Relaxed structures from a DFT study of the gas-phase ligand exchange Hf(CH3O)4 + AlCl3 → Hf(CH3O)3Cl + Al(CH3O)Cl2

They can include metastable forms and fragments. Learned potentials proposed many of the starting structures.

The products' complex (1 Al, 4 C, 3 Cl, 12 H, 1 Hf and 4 O atoms, singlet), relaxed in ωB97X-D3(BJ):
25
pbc="F F F"
Hf 0.627 -0.442 0.205
C 2.745 -0.064 -2.287
H 2.731 0.956 -2.709
H 3.725 -0.229 -1.807
H 2.634 -0.785 -3.115
O 1.715 -0.228 -1.356
C -1.136 -3.108 -0.522
H -2.229 -2.984 -0.452
H -0.869 -3.321 -1.571
H -0.839 -3.97 0.098
O -0.491 -1.948 -0.073
C -0.687 1.882 -1.689
H -0.485 2.962 -1.617
H -1.717 1.724 -2.043
H 0.02 1.423 -2.394
O -0.522 1.279 -0.406
C -0.426 0.191 3.292
H -1.378 -0.325 3.493
H -0.369 1.109 3.897
H 0.416 -0.464 3.551
O -0.346 0.528 1.904
Al -1.322 1.792 1.111
Cl 2.377 -1.083 1.712
Cl -3.38 1.355 1.118
Cl -0.793 3.75 1.662

An intermediate (1 Al, 4 C, 3 Cl, 12 H, 1 Hf and 4 O atoms, singlet), relaxed in ωB97X-D3(BJ):
25
pbc="F F F"
Hf -0.29 -0.222 -0.115
C 0.135 -2.243 -2.653
H -0.76 -2.866 -2.824
H 0.943 -2.888 -2.264
H 0.457 -1.824 -3.621
O -0.15 -1.214 -1.748
C -2.147 2.324 -1.077
H -2.379 2.155 -2.143
H -1.743 3.347 -0.971
H -3.087 2.265 -0.502
O -1.224 1.384 -0.616
C 1.595 2.316 0.547
H 0.697 2.784 0.124
H 2.474 2.568 -0.064
H 1.749 2.663 1.579
O 1.416 0.888 0.55
C -1.908 -1.939 2.151
H -1.095 -2.583 2.529
H -2.681 -2.58 1.695
H -2.357 -1.405 3.005
O -1.413 -1.025 1.213
Al 2.733 -0.161 1.191
Cl 1.604 -1.985 0.804
Cl 4.435 0.023 -0.026
Cl 2.996 0.22 3.239
